Calculated properties

triclinic Cs2PuO2(OH)2 [P-1] by DFT (r2SCAN) => O–H nearest-neighbor distance 0.97 Å, Pu–O nearest-neighbor distance 2.16 Å, Cs–O nearest-neighbor distance 3.08 Å
tetragonal Cr2Pd9Sn [P4/mmm] by DFT (r2SCAN) => Cr–Pd nearest-neighbor distance 2.73 Å, nearest-neighbour Pd–Pd distance 2.75 Å, Pd–Sn nearest-neighbor distance 2.79 Å
trigonal KNaMoBr6 [P-31c] by r2SCAN+U+rVV10 => Mo–Br nearest-neighbor distance 2.56 Å, Na–Br nearest-neighbor distance 2.92 Å, K–Br nearest-neighbor distance 3.19 Å
quadruple perovskite SrCu3Ti4O12 by DFT (r2SCAN) => Cu–O nearest-neighbor distance 1.97 Å, Ti–O nearest-neighbor distance 1.97 Å, Sr–O nearest-neighbor distance 2.63 Å